{"compound": "bare monoclinic HfO2(001)", "system": "surface Hf atom (bonded to 4 O, and to N of the adsorbate; 1.0 Å below the adsorbate-free surface's top heavy atom) beside reacted SiH(NMe2)3 (split into C4H13N2Si (on Hf and O) and C2H6N (on Hf)), coverage 0.95 per nm²", "method": "r2SCAN ΔSCF on r2SCAN+rVV10 geometries", "remark": "its lab check passed, but had no case like this; the surface is metastable, as it has a lower form; other products may be lower; less sure for a transition metal in a compound", "ΔBE(Hf 4f7/2) vs. the substrate peak [eV]": -0.24, "Hf 4f7/2 initial-state shift vs. the substrate line [eV]": -0.26, "screening component of the substrate-referenced hafnium 4f7/2 binding-energy shift [eV]": 0.02}
{"compound": "polar orthorhombic (Pca21) Hf0.5Zr0.5O2 with Ag on 6.25% of the cation sites and compensating vacancies on 4.69% of the O sites", "system": "fully relaxed Hf15Zr15Ag2O61 supercell, one special quasi-random structure", "method": "r2SCAN meta-GGA", "remark": "not checked against measurements", "mean high-frequency relative permittivity": 4.84}
{"compound": "Ga-Zn-O in the amorphous phase (Ga:Zn at. ratio 1:1)", "system": "O atom (bonded to 2 Ga and 1 Zn at 1.84 to 1.99 Å) (the higher in coupling of 2 such), defect-free, melt-quenched sample 6", "method": "r2SCAN with semicore states", "remark": "such values missed their lab check; a learned potential made the glass", "¹⁷O quadrupolar coupling constant C_Q [MHz]": 5.26}
{"compound": "amorphous In-Ga oxide (In:Ga = 3:1)", "system": "In atom (bonded to 6 O; 3.15 Å from the defect) at interstitial H (charge -1; as a hydroxyl; nearest metals In at 2.6 Å, In at 2.6 Å, In at 2.7 Å, In at 2.7 Å and In at 3.1 Å)", "method": "r2SCAN meta-GGA", "remark": "such values missed their lab check, which had only other elements; a learned potential made the glass; metals trap two of the electrons, and in HSE06 such forms are almost never as stable as charge +1; includes a lasting rearrangement of the glass", "¹¹⁵In quadrupole coupling C_Q (eQV_zz/h) [MHz]": -227, "electric field gradient asymmetry parameter": 0.31}
{"compound": "gallium mononitride (GaN)", "system": "Sn substituting for Ga adjacent to a vacant Ga site, charge 0, spin 1, about Cs symmetry, nucleus: Sn with 4 N at 1.98 to 2.11 Å, part of the defect, 4.62 Å from the atom with the most spin", "method": "r2SCAN on HSE06 geometries", "Voronoi spin population of the atom [electrons]": 0.001}
{"compound": "HfSiO4", "space_group": "I41/amd", "system": "N on O's site next to P on Si's site, in its lowest form at each charge", "method": "HSE06 hybrid DFT", "remark": "not checked against measurements", "relaxation volume ΔV_rel of the +1 charge state, Fermi energy at the valence band edge [Å^3]": 0.4, "Ω_rel for q = +1 with EF at the conduction-band minimum [Å^3]": 4.4}
{"compound": "CoCl2(tetrahydrofuran) → CoCl(tetrahydrofuran) + Cl• (gas phase)", "system": "thf: tetrahydrofuran", "method": "ωB97M-V//ωB97X-D3(BJ)", "remark": "not checked against measurements", "dissociation energy at 0 K [eV]": 3.82}
{"compound": "amorphous SiO2 surface model (OH coverage = 4.1 nm⁻²)", "system": "band of the rock of CH2 bonded to two C (mixed with the skeletal bend at CH2 bonded to two C; the lower in wavenumber of 2 such; one mode per cell) at the reacting site after the step O-H* + SiMe3(NC4H8) → O-SiMe2(NC4H8)* + CH4, cell area 1.5 nm²", "method": "rev-vdW-DF2", "remark": "such values missed their lab check in r2SCAN+rVV10; one small patch, and a learned potential made the glass; the product may have lower forms", "harm. freq. [cm⁻¹]": 562}
{"compound": "orthorhombic (oIII, Pca2_1) Hf0.5Zr0.5O2 with 3.12% of its oxygen sites left vacant without charge compensation", "system": "(001) thin film under -2% biaxial strain, one quasirandom Hf16Zr16O62 supercell", "method": "r2SCAN+rVV10", "remark": "not checked against measurements", "mean strain-clamped static permittivity, electronic plus ionic": 21.5, "out-of-plane static dielectric constant at fixed strain": 23.0, "mean high-frequency relative permittivity": 5.30, "static dielectric constant along the long a axis at fixed strain": 19.1, "static relative permittivity εr along the b axis at constant strain": 22.6, "static dielectric constant parallel to the polarization axis c at constant strain": 23.0}
{"compound": "In-Zn-O in the amorphous phase (In:Zn at. ratio 1:1)", "system": "In atom (neighbours O at 2.07, 2.07, 2.22 and 2.33 Å; H at 1.89 Å; nearest metal Zn at 3.08 Å; 1.89 Å from the defect) at an O vacancy holding two H (charge 0; as two H on metals; the missing O was bonded to 2 In and 2 Zn; nearest metals Zn at 2.0 Å, In at 2.1 Å, Zn at 2.5 Å, In at 2.7 Å and In at 3.4 Å)", "method": "HSE06 ΔSCF on r2SCAN geometries", "remark": "not checked against measurements; a learned potential made the glass; the structure isn't a minimum in HSE06", "In 3d BE shift vs. mean In BE of the defect-free film [eV]": 0.06}
{"compound": "an As vacancy near the interface of pseudomorphic In0.5Ga0.5As on InP(001)", "system": "6.6 Å into the In0.5Ga0.5As from interface 1, at a site bonded to 2 Ga + 2 In", "method": "TASK", "remark": "one site in one model; the same calculation in HSE06 missed its lab check", "U_eff = E(q+1) + E(q−1) − 2E(q) at q = +2 [eV]": -0.53, "U_eff = E(q+1) + E(q−1) − 2E(q) at q = +1 [eV]": 1.46}
{"compound": "interstitial oxygen near the interface between amorphous HfO2 and the underlying amorphous InGa3Zn2O8", "system": "amorphous HfO2 layer, 0.7 Å away from interface 1, bonded to 1 oxygen when the charge is +2, and to 2 hafnium and 2 zinc when it is -2", "method": "HSE06 hybrid DFT", "remark": "one site in one model; not converged with the cell's size; its depth differs with its charge; this method missed its lab check; includes rebonding", "vertical transition level relative to the a-InGa3Zn2O8 valence band maximum, q = +2 → +1 [eV]": 3.66, "lattice relaxation energy following the vertical +2 → +1 transition [eV]": 2.31, "offset ΔQ of the potential energy minima in the configuration coordinate diagram, +2/+1 [amu^½ Å]": 12.0}
{"compound": "amorphous InGaZnO4", "system": "O atom (of a hydroxyl; neighbours In at 2.10 Å (which has 6 O), In at 2.14 Å (5 O); H at 0.995 Å; 1.0 Å from the defect) at interstitial H (charge +1; as a hydroxyl; nearest metals Zn at 2.6 Å, In at 2.6 Å, Ga at 2.6 Å, In at 2.7 Å and Zn at 2.8 Å)", "method": "HSE06 ΔSCF on r2SCAN geometries", "remark": "a learned potential made the glass; includes a lasting rearrangement of the glass; without the cell's charged background, about 0.2 eV higher per unit of positive charge", "O 1s BE shift vs. mean O BE of the defect-free film [eV]": 0.42}
{"compound": "F-modified AlN(0001) surface (3 F per 4 top Al) after exchanging 4.0 N per nm² for 3 F each", "system": "reaction N(surface) + 3 HF(g) → 3 F(surface) + NH3(g), 1.00 nm² surface cell", "method": "RPBE//r2SCAN+rVV10", "remark": "not checked against measurements; a rebuilt layer, which a real surface needn't reach; the polar slab has an unscreened field", "avg. reaction energy, zero to current coverage [eV]": -3.36, "mean energy change of the reaction on going from 3.0 nm⁻² to this coverage [eV]": -2.83}
{"compound": "gas-phase ligand-exchange reaction Ni(CH3)Cl + Al(CH3)3 → Ni(CH3)2 + Al(CH3)2Cl", "method": "ωB97X-D3(BJ)", "Al–Cl internuclear separation for the new bond in the second-listed product [angstrom]": 2.11, "Mayer bond order of the second product's new aluminum–chlorine bond": 1.14, "Hirshfeld charge of the aluminum atom in the second product [e]": 0.58}
{"compound": "homogeneous gas reaction YCl3 + SiCl3 → YCl2 + SiCl4 (abstraction route)", "method": "ωB97M-V//ωB97X-D3(BJ)", "remark": "this method missed its lab check on activation energies; the saddle lies below the separated products", "ΔH‡(298 K) relative to separated reactants on the doublet surface [kJ/mol]": -44.3}
{"compound": "dissociation of adsorbed SiCl2OCH(CH3)2 into adsorbed SiClOCH(CH3)2 and Cl on Si/Ti-terminated C54 TiSi2(131) (a < b < c setting)", "method": "harmonic transition-state theory on RPBE//rev-vdW-DF2", "log₁₀ of the forward rate constant kf (s⁻¹) at 200 °C": 12.5, "log₁₀ of the forward rate constant kf (s⁻¹) at 300 °C": 12.5, "log₁₀ of the forward rate constant kf (s⁻¹) at 400 °C": 12.5, "lg(k_rev/s⁻¹) at 300 °C, site-normalised, unit coverages": 3.7}
{"compound": "In-Ga-O in the amorphous phase (In:Ga at. ratio 2:1)", "system": "In atom (bonded to 6 O at 2.03 to 2.34 Å), defect-free, melt-quenched sample 4", "method": "LAK on r2SCAN geometries", "remark": "such values missed their lab check, which had only other elements; a learned potential made the glass; the sign means little, as η is near 1", "¹¹⁵In quadrupole coupling C_Q (eQV_zz/h) [MHz]": 205}
{"compound": "Zr adatom at a close-packed Ni(100) step", "method": "transition-state theory on r2SCAN+rVV10 with RPBE's prefactor", "remark": "this method missed its lab check on barriers; the adatom is metastable, as it's lower once it enters or rearranges the surface", "per-path rate constant for adatom hopping on the terrace at 25 °C [s⁻¹]": 17000, "per-path rate constant for adatom hopping on the terrace at 100 °C [s⁻¹]": 710000, "per-path rate constant for adatom hopping on the terrace at 250 °C [s⁻¹]": 5.1e+07, "per-path rate constant for adatom hopping on the terrace at 400 °C [s⁻¹]": 5.4e+08}
{"compound": "Ga-Zn-O in the amorphous phase (Ga:Zn at. ratio 5:1)", "system": "H atom (neighbours Ga at 1.60 Å (which has 4 O), Zn at 2.05 Å (5 O); nearest O at 2.47 and 2.59 Å) at interstitial H (charge -1; as H on metal; nearest metals Ga at 1.6 Å, Zn at 2.0 Å, Ga at 3.1 Å, Zn at 3.1 Å and Zn at 3.2 Å)", "method": "r2SCAN meta-GGA", "remark": "such values missed their lab check, which had only other elements; a learned potential made the glass; usually not the lowest form at this charge; includes a lasting rearrangement of the glass", "²H NMR quadrupolar coupling parameter C_Q [MHz]": 0.071, "electric field gradient asymmetry parameter": 0.14}
{"compound": "germanium (100) surface in the 2×1 reconstruction with one fluorine atom at each end of every dimer", "system": "etch step (*Ge)GeF3 + F2(g) → *GeF + GeF4(g) (F2 breaking the last Ge-Ge back bond; once the site has reacted with 2 F2), 1.28 nm² surface cell", "method": "HSE06-D3(BJ)//r2SCAN+rVV10", "remark": "its k-points omit Γ, so the gap may be too wide", "calculated gap between the highest occupied and lowest unoccupied levels of the thin slab before reaction, including surface states [eV]": 1.83, "highest occupied level of the slab relative to the vacuum level before reaction [eV]": -7.80, "slab LUMO energy vs. vacuum before the reaction step [eV]": -5.98}
{"compound": "ordered Hf0.5Zr0.5O2", "space_group": "Pc", "system": "C substituting for O adjacent to F substituting for O, polar orthorhombic phase, Hf and Zr in alternate (001) planes, charge 0, spin 1/2, on the O site with 1 Hf and 2 Zr at a mean 2.11 Å and the O site with 2 Hf and 2 Zr at a mean 2.19 Å, about C1 symmetry, nucleus: C with 2 Hf at 2.15 to 2.26 Å and 2 Zr at 2.20 to 2.22 Å, part of the defect and with the most spin", "method": "DD-PBE0 on HSE06 geometries", "remark": "this charge is never the stable one", "¹³C isotropic hyperfine parameter a_iso [MHz]": 27.9, "b(¹³C) (where A∥ = a + 2b) [MHz]": 57.7, "Voronoi spin population of the atom [electrons]": 0.670}
{"compound": "monoclinic gallium sesquioxide", "system": "Ge substituting for Ga adjacent to N substituting for O, charge +1, spin 1/2, on the Ga site with 4 O at a mean 1.84 Å and the O site with 3 Ga at a mean 1.87 Å, about C1 symmetry, nucleus: Ga with 3 O at 1.83 to 1.86 Å and 1 N at 1.91 Å, 1.91 Å from the atom with the most spin", "method": "DD-PBE0 on HSE06 geometries", "remark": "the isotropic part lacks core polarization", "isotropic hyperfine parameter a(⁶⁹Ga) [MHz]": -103, "dipolar hyperfine coupling T(⁶⁹Ga) (A∥ = A_iso + 2T) [MHz]": 2.26}
{"compound": "acid hydrolysis of the W–O bond in the WO3 cluster model WO2(OH)-OWO2OH by aqueous H3O⁺", "system": "with 6 extra water molecules treated explicitly, 1 mol L⁻¹ etchant, via hydrolysis", "method": "LC-ωPBE-D3(BJ)/SMD//B3LYP-D4", "remark": "this method missed its lab check; includes the metal's uptake of water; the metal may hold too few waters; forms with a further bridge, which can be much lower, were left out", "ΔGRC relative to isolated reactants (T = 25 °C) [kJ/mol]": -55.0, "relative Gibbs free energy of the W–O cleavage TS at 25 °C (separated reactants = 0) [kJ/mol]": -2.4, "Gibbs free energy of the product complex relative to the separated reactants at 25 °C [kJ/mol]": -24.3}
{"compound": "hydroxylated α-Al2O3(0001), with 15.3 bridging OH per nm²", "system": "reaction O-SiMe3* + [AlMe2(OiPr)]2 → O-Al2Me3(OiPr)2* + SiMe4 (inhibitor's displacement; following O-H* + SiMe3(NMe2) → O-SiMe3* + HNMe2; the grafted Si is bonded to one O of the surface), 1.37 nm² cell", "method": "rev-vdW-DF2//r2SCAN+rVV10", "remark": "not checked against measurements", "reactant adsorption energy (negative if bound) [eV]": -0.90, "reaction energy from separated reactants to separated products [eV]": -0.85, "E_rxn at the most stable site found (separated products vs. separated reactants) [eV]": -1.26, "reaction energy ΔE, separated reactants → adsorbed products (before desorption) [eV]": -1.29, "energy cost of desorbing the gaseous product from the surface [eV]": 0.44}
{"compound": "In-Zn-O in the amorphous phase (In:Zn at. ratio 2:1)", "system": "O atom (bonded to 3 In and 1 Zn at 1.94 to 2.21 Å), defect-free, melt-quenched sample 6", "method": "LAK on r2SCAN geometries", "remark": "such values missed their lab check; a learned potential made the glass", "¹⁷O quadrupolar coupling constant C_Q [MHz]": -2.03}
{"compound": "amorphous indium gallium zinc oxide with an atomic ratio of In:Ga:Zn = 1:1:2", "system": "Zn atom (bonded to 4 O; 3.90 Å from the defect) at an O vacancy holding one H (charge +1; as H on metal; the missing O was bonded to 2 Ga and 1 Zn; nearest metals Ga at 1.7 Å, Zn at 2.1 Å, Ga at 2.4 Å, Zn at 3.5 Å and Zn at 3.6 Å)", "method": "HSE06 on r2SCAN geometries", "remark": "such values missed their lab check; a learned potential made the glass", "QCC C_Q for Zn-67 [MHz]": -15.6}
{"compound": "indium monophosphide (InP)", "system": "Be substituting for In adjacent to Si substituting for In, charge 0, Cs symmetry, local vibrational mode: the 3rd highest of 12 found about its light atoms", "method": "HSE06 at r2SCAN's lattice", "remark": "further local modes may be missing; the cell may be too small", "harmonic wavenumber for a supercell of 64 lattice sites with single-k-point sampling [cm⁻¹]": 416}
{"compound": "dinickel silicide (Ni2Si)", "space_group": "Pnma", "system": "migration of the He interstitial, along the fastest direction [010], He pressure of 1 bar, assuming a dilute solution and no compound formation", "method": "r2SCAN+rVV10 + harmonic transition-state theory on rescaled r2SCAN geometries and vibrations", "remark": "not checked against measurements; an unconverged hop may be higher", "log10 permeability in atoms/(m·s) at 100 °C": -55.0, "log10 permeability in atoms/(m·s) at 400 °C": -23.3, "log10 permeability in atoms/(m·s) at 800 °C": -8.6}
{"compound": "Sb-substituted ZnTe (F-43m, 3.12% Sb occupancy on the Te site, 5.6×10²⁰ cm⁻³)", "system": "periodic impurities in the neutral charge state, lattice vectors from r2SCAN+rVV10 before doping", "method": "r2SCAN meta-GGA", "remark": "the same calculation in HSE06 missed its lab check", "SOC correction to m*_opt for the undoped host with rigid bands filled to the same hole density [%]": 13}
{"compound": "amorphous indium gallium zinc oxide with an atomic ratio of In:Ga:Zn = 2:1:3", "system": "In atom (with a share of the trapped electrons; neighbours O at 2.14, 2.21, 2.33 and 2.36 Å; nearest metal Ga at 2.86 Å; 1.87 Å from the defect) at an O vacancy holding one H (charge -1; as H on metal; the missing O was bonded to 2 In and 1 Ga; nearest metals In at 1.9 Å, Ga at 1.9 Å, In at 2.4 Å, Zn at 2.6 Å and Zn at 3.3 Å)", "method": "r2SCAN meta-GGA", "remark": "a learned potential made the glass; it may ionize in a larger cell; metals trap two of the electrons, and in HSE06 such forms are almost never as stable as charge +1", "additional s electron count in the atom's sphere compared with its defect-free value": 0.15}
{"compound": "Si_Hf near the o-phase Hf0.5Zr0.5O2(100)/amorphous SiO2 heterointerface", "system": "site in the amorphous SiO2 film, 0.1 Å off interface 1, CN = 6 (O)", "method": "r2SCAN meta-GGA", "remark": "one site in one model; one charge is only metastable; includes a wider rearrangement of the stack; not converged with the cell's size; the same calculation in HSE06 missed its lab check", "position of the 0/-1 level above the valence-band top of orthorhombic Hf0.5Zr0.5O2 [eV]": 4.73}